formula	symmetry	system	theory	result	experiment
cubic dicopper selenide	#224	at 1.5 GPa	HSE	theoretical min. direct gap 2.903 eV	Cu2Se (fluorite, Fm-3m) at ambient pressure: band gap = 1.2 eV (300 K, direct, uncertain)
orthorhombic ordered InTe0.5S0.5	#69	-1% biaxial strain in the (001) plane	GGA-PBEsol	volume 27.7 Å3/atom	-